cubic Ir (space group Fm-3m), cleavage fracture on a (111) plane decorated with Fe_Ir substitutional defects, 3.91 Fe atoms/nm² (1 per 4 primitive surface cells), charge-neutral supercell, cleaved between atomic layers 2.22 Å apart; r2SCAN (remark: not checked against measurements); W_sep(with Fe) − W_sep(pure) per Fe atom for rigid cleavage 0.16 eV; critical cleavage stress σc for rigid separation 41.7 GPa; relative change in maximum cleavage stress compared with the pristine crystal -1.7 %